First-principles data

chalcopyrite silver gallium ditelluride | Boltzmann equation in r²SCAN+rVV10 | ratio of the best direction's lattice thermal conductivity to the worst's at 300 K by the Boltzmann equation in r2SCAN: 1.02 | lattice thermal conductivity in its worst direction at 300 K by the Boltzmann equation in r2SCAN: 1.50 W/(m K) | mean width of the phonons, as a share of their frequency, in r2SCAN with dispersion forces at 300 K: 3.3 % | mean lattice thermal conductivity at 300 K by the Boltzmann equation in r2SCAN: 1.53 W/(m K); vs lab value: thermal conductivity = 1 W/(m K) (chalcopyrite, 300 K)
Mg₂ScCr₃S₈ (#166) | Boltzmann equation in r²SCAN (remark: without scattering by spins) | ratio of the best direction's lattice thermal conductivity to the worst's at 300 K by the Boltzmann equation in r2SCAN: 1.02 | lattice thermal conductivity in its worst direction at 300 K by the Boltzmann equation in r2SCAN: 15.15 W/(m K) | mean lattice thermal conductivity in r2SCAN at 300 K: 15.23 W/(m K)